Crystal; Space group; System; Method; Result
Al₆NbTa; #129; superlattice with a 2 + 2 repeat; HSE06 hybrid DFT; bulk modulus 139 GPa
CHf₂; #227; -; GGA-PBEsol; density of states within about 0.4 eV of the Fermi level 0.382 states/eV per atom
GeSSe; #115; superlattice with a 2 + 2 repeat; evGW0@r2SCAN; median energy of the optical transitions 6.886 eV
CoFeNi₂Pt₂; #187; superlattice with a 1 + 1 repeat; r2SCAN meta-GGA; calculated band gap 0.00 eV